Computed values

Br5 Cs3 Li2 (Imm2), neutral Li_{i} center, 30-atom simulation cell by r²SCAN -> net spin moment of the cell 1 μB, largest spin moment on one atom 0.114 μB
Ni8Al (I4/mmm), (001) surface, 7.0 Å film by r²SCAN -> density of states within about 0.2 eV of the Fermi level 1.202 states/eV per atom, spin polarisation near the Fermi level -67.24 %, largest spin moment on one atom 0.716 μB
Au4 Ga1 Hf1(100) surface (Cmmm), 4.9 Å thick film by HSE06 -> calculated band gap 0.00 eV
O1 Sc3 Zn1 (P6_3/m), neutral N_{i} center, 30-atom simulation cell by r²SCAN -> density of states within about 0.4 eV of the Fermi level 0.700 states/eV per atom
K1 Sb1 Sr1(10-10) surface (P6_3/mmc), 5.0 Å thick film by r2SCAN+D3(BJ)-ATM+SOC (remark: doubtful: it includes the strain energy of another functional's geometry) -> surface energy 0.95 J/m²
Au1 Pt2 Sr6(10-11) surface (P-31m), 9.5 Å thick film by SOGGA -> density of states within about 0.2 eV of the Fermi level 0.601 states/eV per atom
Al1 In1 Se3 (Cc) by r²SCAN -> bulk modulus 30 GPa
full-Heusler Ba2AuSb(110) surface, 5.7 Å thick film by PBEsol -> surface energy 0.48 J/m²
Al3 Ga1 S2 Se2 Te2 (P1) by MS-PBEl (remark: doubtful: it includes the strain energy of another functional's geometry) -> formation energy -0.76 eV per atom
Ta2 Te3, neutral V_{Ta} center (11-fold site) in a sheet, 30-atom cell, Ta-rich growth conditions by HSE06 (remark: doubtful: it includes the strain energy of another functional's geometry) -> formation energy 1.75 eV
Ge1 Mn2 Rh3 (P-3m1), neutral Mn_{Rh} center (next to 2 Ge and 6 Mn), 36-atom simulation cell by r²SCAN -> density of states within about 0.4 eV of the Fermi level 0.324 states/eV per atom, spin polarisation near the Fermi level 35.25 %, net spin moment of the cell 58.03 μB, largest spin moment on one atom 3.872 μB
As9 Bi1 In8 (R3m), far configuration by SevenNet-0+D3(BJ) (machine-learned potential) -> interaction energy of the pair (negative for attraction) -0.048 eV
Mo4 V5(110) surface (I4/mmm), 19.3 Å thick film by r²SCAN -> work function 4.75 eV
Hg2 S1 Te2 Zn1(100) surface (I-4m2), 6.5 Å thick film by r²SCAN -> surface energy 0.24 J/m²
Rh5 Ti1 (Cmmm) by PBEsol -> density of states within about 0.2 eV of the Fermi level 1.071 states/eV per atom, shear modulus (Hill average) 149.2 GPa, Young's modulus (Hill average) 377.9 GPa, Poisson's ratio (Hill average) 0.266, longitudinal speed of sound in a polycrystal 6.413 km/s, transverse speed of sound in a polycrystal 3.620 km/s
F6 Hg1 Pb2 (Immm) by PBEsol -> calculated band gap 2.68 eV
Al1 Ga1 In2 N2 P2 (P1) by r²SCAN -> density of states within about 0.4 eV of the Fermi level 0.049 states/eV per atom, energy of mixing from In3AlN2P2 and Ga3AlN2P2 in the Cm structure -11.77 meV/atom
Cr1 Ru3(0001) surface (P6_3/mmc), 4.2 Å thick film by r²SCAN -> work function 4.89 eV
Li3HTeO4 (P21/m) by r2SCAN+D3(BJ) -> lattice constant a 5.375 Å, lattice constant b 6.288 Å, lattice constant c 6.516 Å
O6 Ti1 Zr2(101) surface (P4_2/mnm), 8.5 Å thick film by HSE06 -> mean distance to the nearest neighbour 1.899 Å, distance between the film's outermost nuclei 7.538 Å, shortest distance between two atoms 1.783 Å
SrCa3Au4 (P4/mmm), neutral H interstitial, 32-atom cell by r²SCAN -> largest shift of a host atom 0.055 Å
Cr3Si-type Nb3Rh by r²SCAN -> lattice constant a 5.146 Å; vs lab value: a = 5.115 Å (A15, quenched from 1000 C, X-ray diffraction)
Pd1 Si3 Sr1 (I4mm) by r²SCAN -> density of states within about 0.4 eV of the Fermi level 0.313 states/eV per atom
ScAu3 (Pmmn), (100) surface, 4.8 Å film by HSE06 -> density of states within about 0.2 eV of the Fermi level 0.285 states/eV per atom
Cu3Au-type PtCu3, Ca_{Cu} center, 1-in-24 replacement by optPBE-vdW (remark: doubtful: it includes the strain energy of another functional's geometry) -> substitution energy -0.47 eV
Bi1 In6 Sb2 Se3 (C2/m) by PBEsol -> density of states within about 0.4 eV of the Fermi level 0.338 states/eV per atom, shear modulus (Hill average) 26.46 GPa, Young's modulus (Hill average) 68.82 GPa, highest zone-centre vibration of the computed cell 163.9 cm⁻¹, Poisson's ratio (Hill average) 0.300, longitudinal speed of sound in a polycrystal 3.576 km/s
Bi2 Sb4 Se9 (P-1) by rev-vdW-DF2 -> volume 27.8 Å³ per atom
As1 Cr1 Mn1 (P4/nmm), Mg_{Mn} center, 1-in-8 replacement by PBEsol+DMFT -> largest lasting moment of a d shell in the paramagnet 2.891 μB, largest instantaneous moment of a d shell 3.226 μB
SrTeO4 (P2/c), (010) surface, 12.1 Å film by TASK -> electron affinity 2.18 eV
As4 Ga5 Sb1(100) surface (I-4), 13.6 Å thick film by HSE06 -> calculated band gap 1.55 eV
Ge3 Ru1 Sr1(100) surface (I4mm), 8.9 Å thick film by r²SCAN -> density of states within about 0.2 eV of the Fermi level 0.627 states/eV per atom
Ba2IrCu (R3m), neutral Ir vacancy, 28-atom cell, from the pure elements by LDA (remark: doubtful: it includes the strain energy of another functional's geometry) -> formation energy 0.74 eV